With HSE06, we obtain for MnFe2Hf3Sb6 in P-31m a near-Fermi-level density of states (DOS, window half-width ≈ 0.4 eV) of 0.197 states/eV per atom and a mixing energy relative to MnHfSb₂ and FeHfSb₂ in the P-3m1 structure of 200.1 meV/atom.

With r²SCAN+D3(BJ), we obtain for trigonal Se₇TeVW₃ in P3m1, trigonal a near-Fermi-level density of states (DOS, window half-width ≈ 0.4 eV) of 0.169 states/eV per atom, a spin polarization near the Fermi level of -13.77 % and a maximum site-projected spin moment of 1.082 Bohr magnetons.

Calculations on trigonal C₆Si₃Ta₂Ti in P3m1, trigonal (under +2.4% shear between [0001] and [11-20]) with r²SCAN yield a near-Fermi-level density of states (DOS, window half-width ≈ 0.4 eV) of 0.289 states/eV per atom, a total energy per atom referenced to zero strain of 1.215 meV/atom and a tangential stress of 1.359 GPa.

With rSCAN, we obtain for trigonal HfLiSe₂ in P-3m1, trigonal a near-Fermi-level density of states (DOS, window half-width ≈ 0.4 eV) of 0.362 states/eV per atom.

Calculations on orthorhombic GeHfNi in Pnma, orthorhombic (lattice fixed to that of TiNiGe) with LDA yield a near-Fermi-level density of states (DOS, window half-width ≈ 0.4 eV) of 0.342 states/eV per atom.

Calculations on orthorhombic Au₄BaPt in Cmmm, orthorhombic with r²SCAN yield a near-Fermi-level density of states (DOS, window half-width ≈ 0.4 eV) of 0.284 states/eV per atom, an ω_max(Γ) of the simulation cell of 173.0 1/cm and a mixing energy relative to BaPt₅ and BaAu₅ in the P6/mmm structure of -41.98 meV/atom.

With r²SCAN+D3(BJ)-ATM, we obtain for tetragonal AgTi in P4/mmm, tetragonal a near-Fermi-level density of states (DOS, window half-width ≈ 0.4 eV) of 1.161 states/eV per atom.

Calculations on GeSi5C5Sn in P3m1 (at 10 GPa) with rMS-RPBEl yield a near-Fermi-level density of states (DOS, window half-width ≈ 0.4 eV) of 0.116 states/eV per atom.